DFT results

HfSiTi [P4/nmm], +0.8% uniaxial strain along [110] by HISS => lowest optical phonon at the zone centre (negative if imaginary) 111.0 cm⁻¹
Cd$_2$MgSe$_3$ [P$\bar{3}$m1] by r²SCAN => density 6.061 g/cm³, mean distance to the nearest neighbour 2.797 Å, lattice constant a 3.974 Å, lattice constant c 9.738 Å, mean distance from the Se site to its 6 nearest neighbours 2.811 Å
VF5 [P4/n], at 6 GPa by r²SCAN => theoretical smallest direct gap 3.846 eV
In$_2$N$_6$Sc$_3$Y [P3m1], +4.5% biaxial strain in the (10-10) plane by HISS => theoretical smallest direct gap 2.417 eV, energy relative to the unstrained cell 61.78 meV/atom, mean in-plane stress, positive in tension 16.61 GPa
BiSb$_3$Se$_4$Te$_2$ [Pm] by HSE06+D3(BJ) => formation energy -0.2 eV/atom
AuMg$_3$Si$_2$Y$_3$ [P$\bar{6}$2m] by HSE (remark: doubtful: it includes the strain energy of another functional's geometry) => formation energy -0.8 eV/atom
I$_4$K$_2$Pb [C2/m] by AM05 => volume 44 Å³/atom
CrF$_6$Pb [R$\bar{3}$], on the lattice of CaCrF6 by r²SCAN (remark: doubtful: the cell isn't fully relaxed) => lowest optical phonon at the zone centre (negative if imaginary) 73.57 cm⁻¹
Si$_6$WZr$_2$ [C222] by HSE => volume 15 Å³/atom
AuHfMgRu [F$\bar{4}$3m] by PET-MAD-S 1.6 (machine-learned potential) => elastic constant C11 133.0 GPa, elastic constant C12 144.0 GPa, elastic constant C44 53.69 GPa
SrAl2C2 [P-3m1] by GGA-PBEsol => lowest optical phonon at the zone centre (negative if imaginary) 143.6 cm⁻¹, mean electronic relative permittivity 10.28, mean lattice thermal conductivity at 300 K 19.74 W/(m K), lattice thermal conductivity across the c axis at 300 K 23.00 W/(m K), lattice thermal conductivity along the c axis at 300 K 13.21 W/(m K), mean lattice thermal conductivity at 300 K with a single isotope of each element 19.90 W/(m K)
MgZn2SSe2 [I-4m2] by PET-OMAD-S (machine-learned potential) => bulk modulus 60 GPa